First-principles data

Formula; Case; Theory; Result
alpha-aluminum(III) oxide; Hg replacing Al, charge +1, spin 1, about C3 symmetry, nucleus: O with 4 Al at 1.86 to 1.98 Å, 4.74 Å from the atom with the most spin, mean of 3 alike; HSE06 hybrid DFT; "isotropic part of the ¹⁷O hyperfine tensor -2.24 MHz; anisotropic part b of the ¹⁷O hyperfine interaction (A∥ = a_iso + 2b) -2.14 MHz; ¹⁷O NQCC 2.23 MHz; EFG asymmetry parameter η 0.54; spin density integrated over the atom's Voronoi cell 0.023 electrons; s-orbital spin population in the atom's PAW sphere 0.001 electrons"
m-hafnium(IV) oxide; Hg replacing Hf, charge -1, spin 1/2, about C1 symmetry, nucleus: O with 2 Hf at 2.01 to 2.07 Å and 1 Hg at 2.12 Å, 2.69 Å from the atom with the most spin; DD-PBE0 on HSE06 geometries; "isotropic part of the ¹⁷O hyperfine tensor -49.7 MHz; anisotropic part b of the ¹⁷O hyperfine interaction (A∥ = a_iso + 2b) -35.0 MHz; ¹⁷O NQCC -5.73 MHz; spin density integrated over the atom's Voronoi cell 0.206 electrons"